Calculations on Eu2O5S2Ti2 in #139 with r2SCAN yield a heat of formation of -2.92 eV per atom.
Calculations on B-type O3Y2 with PBE yield a heat of formation of -3.53 eV per atom. Experiment gives O3Y2 (Ia-3) a formation enthalpy of -1900 kJ/mol (298 K).
With r2SCAN, we obtain for F3KPd in #62 a heat of formation of -2.13 eV per atom.
Calculations on CuS2Sc in #156 with PBE yield a heat of formation of -1.30 eV per atom.